Calculations on MnFeGe (space group P63/mmc) (+2.25% shear strain between [1-100] and [0001]) with PBEsol yield an average nearest-neighbor distance ⟨d_NN⟩ of 2.388 angstrom, a minimum distance from Mn to its nearest neighbors of 2.485 angstrom and a maximum distance from Mn to its first-shell neighbors of 2.676 angstrom.

With rigid-ion Morse (force field), we obtain for MgZnO2 (space group P3m1) (-4.5% biaxial strain in the (0001) plane) a V/N of 11.4 Å^3/atom.

Calculations on Sn2SSe (space group Pmm2) (+1.5% uniaxial strain along [001]) with SevenNet-0 (machine-learned potential) yield an elastic strain energy of 0.259 meV/atom and an applied uniaxial stress (σ > 0 for tension) of 0.194 GPa.

Calculations on LaLuO3 (space group Pnma) with r²SCAN yield a directional harmonic mean hole mass ⟨1/m_h*⟩⁻¹ of 1.175 m_e.